Within RPBE ΔSCF on r2SCAN+rVV10 geometries, a Cl atom (in Cl3MoO; bonded to Mo, and to Cu of the surface) of reacted MoOCl4 (split into Cl3MoO (on Cu) and Cl (on Cu)) on bare Cu(111) (coverage 1.14 per nm²) (remark: its lab check passed, but had no case like this; other products may be lower) is found to have a core-level Cl 2p3/2 binding energy (from the Fermi level, calibrated to one measured line) of 198.42 eV. A Cl atom (in Cl3Hf; bonded to Hf; Cl-Hf 2.33 Å) of reacted HfCl4 (split into Cl3Hf (on F and O) and Cl (on Al)) on non-crystalline Al2O3 carrying 7.2 fluorine atoms per nm² of surface (θ = 0.90 nm⁻²) was studied in r2SCAN ΔSCF on r2SCAN+rVV10 geometries (remark: its lab check passed, but had no case like this; one small patch, and a learned potential made the glass; the surface is metastable, as it has a lower form; other products may be lower), where its core-level Cl 2p3/2 binding energy (from the vacuum level of the adsorbate-free surface, calibrated to one measured line) equals 205.33 eV. A Cl atom (bonded to Ge; Cl-Ge 2.37 Å; one of 2 alike) of intact adsorbed GeCl4 on Si3N4(0001) (β phase, NH2: 6.0 nm⁻², NH: 6.0 nm⁻²) (θ = 0.67 nm⁻²) was studied in PBEsol ΔSCF on r2SCAN+rVV10 geometries (remark: its lab check passed, but had no case like this; a bond of the surface opens), where its core-level Cl 2p3/2 binding energy (from the vacuum level of the adsorbate-free surface, calibrated to one measured line) equals 201.67 eV. Within r2SCAN ΔSCF on r2SCAN+rVV10 geometries, a Cl atom (in Cl2MoO; bonded to Mo) of the adsorbed product of the step MoO2Cl2 → MoOCl2* + O* on bare Ru(0001) (coverage 0.99 per nm²) (remark: its lab check passed, but had no case like this; the product may have lower forms) is found to have a core-level Cl 2p3/2 binding energy (from the Fermi level, calibrated to one measured line) of 198.05 eV. Within r2SCAN ΔSCF on r2SCAN+rVV10 geometries, a Cl atom (in Cl5Si2; bonded to Si, and to Hf of the surface; one of 2 alike) of reacted Si2Cl6 (split into Cl5Si2 (on Hf and O) and Cl (on Hf)) on hydroxylated monoclinic HfO2(-111), with 2.3 terminal OH and 2.3 bridging OH per nm² (coverage 0.76 per nm²) (remark: its lab check passed, but had no case like this; other products may be lower) is found to have a core-level Cl 2p3/2 binding energy (from the vacuum level of the adsorbate-free surface, calibrated to one measured line) of 204.83 eV. Within HSE06 ΔSCF on r2SCAN+rVV10 geometries, a Cl atom (in ClMoO2; bonded to Mo) of the adsorbed product of the step MoO2Cl2 → MoO2Cl* + Cl* on clean (10-10)-oriented AlN surface (θ = 1.08 nm⁻²) (remark: its lab check passed, but had no case like this; the product may have lower forms) is found to have a core-level Cl 2p3/2 binding energy (from the vacuum level of the adsorbate-free surface, calibrated to one measured line) of 203.69 eV. Within RPBE ΔSCF on r2SCAN+rVV10 geometries, a Cl atom (bonded to W, and to Ir of the surface; one of 2 alike) of intact adsorbed WCl5 on (2×2)-O_fcc/Ir(111) at θ_O = 0.25 (θ = 0.98 nm⁻²) (remark: its lab check passed, but had no case like this; a bond of the surface opens) is found to have a core-level Cl 2p3/2 binding energy (from the Fermi level, calibrated to one measured line) of 198.32 eV. A Cl atom (in Cl2Hf; bonded to Hf, and to Zr of the surface) of the adsorbed product of the step HfCl3* → HfCl2* + Cl* (earlier: HfCl4 dissociates at its bond to Cl) on clean monoclinic ZrO2(-111) surface (θ = 0.75 nm⁻²) was studied in r2SCAN ΔSCF on r2SCAN+rVV10 geometries (remark: its lab check passed, but had no case like this; the product may have lower forms), where its core-level Cl 2p3/2 binding energy (from the vacuum level of the adsorbate-free surface, calibrated to one measured line) equals 203.99 eV. A Cl atom (in Cl2Ga; bonded to Ga, and to Al of the surface) of reacted GaCl3 (split into Cl2Ga (on Al and Ni) and Cl (on Al and Ni)) on clean (110)-oriented NiAl surface (θ = 1.08 nm⁻²) was studied in PBEsol ΔSCF on r2SCAN+rVV10 geometries (remark: its lab check passed, but had no case like this; other products may be lower), where its core-level Cl 2p3/2 binding energy (from the Fermi level, calibrated to one measured line) equals 198.66 eV. Within PBEsol ΔSCF on r2SCAN+rVV10 geometries, a Cl atom (bonded to Nb; Cl-Nb 2.33 Å; one of 4 alike) of intact adsorbed NbCl5 on H–Si(100)(2×1) with one Si–H bond per dimer atom (θ = 0.85 nm⁻²) (remark: its lab check passed, but had no case like this; less sure, as electrons probably drifted into a level that the hole pulls down) is found to have a core-level Cl 2p3/2 binding energy (from the vacuum level of the adsorbate-free surface, calibrated to one measured line) of 203.66 eV. Within PBEsol ΔSCF on r2SCAN+rVV10 geometries, a Cl atom (in Cl2HSi; bonded to Si; one of 2 alike) of the adsorbed product of the step O-H* + SiHCl3 → O-SiHCl2* + HCl on OH-terminated amorphous SiO2 (4.1 OH nm⁻²) (θ = 0.69 nm⁻²) (remark: its lab check passed, but had no case like this; one small patch, and a learned potential made the glass; the surface is metastable, as it has a lower form; the product may have lower forms) is found to have a core-level Cl 2p3/2 binding energy (from the vacuum level of the adsorbate-free surface, calibrated to one measured line) of 206.10 eV. A Cl atom (in Cl3Hf; bonded to Hf) of the adsorbed product of the step HfCl4 → HfCl3* + Cl* on Mo(110), with half a layer of O in threefold hollows (2×1) (coverage 0.89 per nm²) was studied in PBEsol ΔSCF on r2SCAN+rVV10 geometries (remark: its lab check passed, but had no case like this; the product may have lower forms), where its core-level Cl 2p3/2 binding energy (from the Fermi level, calibrated to one measured line) equals 199.03 eV.